Calculated properties

CuMgVO4(OH) (space group P212121) by DFT-HSE06 => computed direct gap E_g^dir 3.86 eV
Cs2RbSrSiS4I (space group P2_1/c, No. 14) by DFT-r2SCAN => compression modulus 16 GPa